Calculated properties

| Formula | Space group | System | Method | Remark | E_vac − E_VBM [eV] |
|---|---|---|---|---|---|
| Sn4SSe7 | Cm | sheet, 2 monolayers | HSE03 | doubtful | 6.4 |
| NiCl2 | P63mc | sheet, 2 layers | LDA | - | 6.3 |
| NaCaClBr2 | Cmcm | (100) surface plane, 4.1 Å thick film | PBEsol | - | 6.8 |
| Hf2S3Se | - | neutral selenium monovacancy (site 2 of 2) in a sheet, supercell size: 36 atoms | HSE06 | - | 4.7 |
| Pb2Sn2S3Se | R-3m | (10-10) surface plane, 4.8 Å thick film | LDA | - | 4.7 |
| Tl2Cu2ZrS4 | C2/m | (010) surface, 3.7 Å film | r2SCAN | - | 5.3 |
| Mo2S3Te | C2/m | sheet, 1-layer-thick film | LDA | doubtful | 5.2 |
| AgZn2AlSe4 (silver zinc aluminum selenide) | I-42m | (100) surface plane, 11.5 Å thick film | HISS | - | 6.7 |
| FrAsH | C2/m | (010) surface plane, 8.6 Å thick film | HSE06 | - | 2.7 |
| Hf2SnSe6 (hafnium tin selenide) | P-31m | sheet, 2 monolayers | HSE12 | - | 6.5 |
| Ag3AuSe2 | R32 | (10-10) surface, 8.4 Å film | r2SCAN | - | 5.5 |
| Cs2TiBr5I | I4mm | (100) surface plane, 7.7 Å thick film | PBEsol | - | 6.1 |